Computed values

r2SCAN gives Al₅Ag (space group C2/m) (keeping the NiAl₅ lattice) an average nearest-neighbor distance ⟨dNN⟩ of 2.717 Å and a mean bond length between the Ag site and its 12 nearest neighbours of 2.738 Å.